We ran rev-vdW-DF2 on the band of the twist of CH2 bonded to two C (mixed with the wag of CH2 bonded to C and Si; one mode per cell) at the reacting site after the step O-H* + Si(nPr)(OMe)3 → O-Si(nPr)(OMe)2* + MeOH on (101) surface of α-cristobalite SiO₂ with 4.9 Q³ silanols/nm² (cell area 1.6 nm²) (remark: not checked against measurements; the product may have lower forms) and found that its IR band intensity per simulation cell (electric field along the surface normal) is 0.9 km/mol.
We ran DFT (PBEsol) on the band of the bend of NH bonded to two Si (3 modes per cell) at the reacting site before the step N-H* + Hf(OMe)4 → N-Hf(OMe)3* + MeOH on β-Si3N4(0001) with 6.0 NH2 and 6.0 NH per nm² (1.5 nm² cell) (remark: not checked against measurements; rough, from few k-points) and found that its I_IR per cell (in-plane, x + y) is 640 km/mol.
When the band of the scissor of SbH2 bonded to Si (one mode per cell) at the reacting site after the step SbH3(g) → SbH2* + H* (at the two atoms of one dimer (bare Si and bare Si)) on (2×1) reconstruction of clean Si(001) (cell area 2.4 nm²) is calculated with DFT (PBEsol) (remark: not checked against measurements; the product may have lower forms), the IR band intensity per simulation cell (electric field along the surface normal) is 0.2 km/mol.